BLYP run on Ba2TiPbO6 (space group P4/mmm) finished: DOS near EF (about ±0.2 eV) = 0.143 states/eV per atom
r²SCAN run on RbSbP2 (space group Fd-3m) finished: DOS near EF (about ±0.2 eV) = 0.929 states/eV per atom